[r2SCAN+U] Sr2NiPtO6 in Cm (remark: has imaginary modes; without LO-TO splitting): maximum zone-center phonon frequency (no LO-TO splitting) = 680 cm⁻¹
[HSE06 with spin–orbit coupling] BaSe2 in C2/c: Seebeck coefficient at zero doping and 900 K with 1/τ(E) ∝ DOS(E) = -886 uV/K
[HSE06 with spin–orbit coupling] Sr4Ti3O10 in I4/mmm, holes: 300 K Seebeck coefficient when doped to 1e+18 carriers per cubic centimeter = 678 uV/K, 300 K Seebeck coefficient when doped to 1e+19 carriers per cubic centimeter = 481 uV/K, 300 K Seebeck coefficient when doped to 1e+20 carriers per cubic centimeter = 294 uV/K, 300 K Seebeck coefficient when doped to 1e+21 carriers per cubic centimeter = 149 uV/K
[r2SCAN] chalcocyanite (CuSO4): square root of the per-axis mean-square displacement (MSD) of Cu at 0 K = 0.045 Å, square root of the per-axis mean-square displacement (MSD) of S at 0 K = 0.040 Å, square root of the per-axis mean-square displacement (MSD) of O at 0 K = 0.060 Å
[r2SCAN] kusachiite (Bi2CuO4): high-frequency edge of the phonon DOS = 587 cm⁻¹, DOS-weighted average phonon frequency ω_av = 284 cm⁻¹, Debye temp. (from avg. phonon frequency) = 545 K, largest phonon band gap = 0 cm⁻¹, ZPE = 52.9 meV atom⁻¹, constant-volume specific heat capacity at 298 K = 0.265 J/(g K)
[r2SCAN] beta-Y2NCl3 in C2/m, at 600 K: lattice heat conductivity = 2.1 W/(m·K), monoisotopic lattice thermal conductivity = 2.1 W/(m·K), lattice thermal conductivity at a crystallite size of 100 nm = 1.7 W/(m·K), thermal diffusivity due to phonons = 1.2 mm²/s, ρc_v = 1.74 MJ/(m³ K), C_v-weighted anharmonic phonon linewidth as % of frequency = 4.0
[r2SCAN] Sr4N2S in Cmcm (remark: without LO-TO splitting): maximum zone-center phonon frequency (no LO-TO splitting) = 450 cm⁻¹
[r2SCAN] Ca3BN3 in P4/mmm: average on-site IFC (Ca) = 127 N/m, average on-site IFC (B) = 560 N/m, average on-site IFC (N) = 267 N/m